DFT results

Within r²SCAN, ZrVSn (P4/nmm, No. 129) is found to have an electronic density of states at the Fermi level N(EF) of 0.50 per eV per atom.
Within r²SCAN, CaCu2In5 (Immm, No. 71) is found to have an electronic density of states at the Fermi level N(EF) of 0.25 per eV per atom.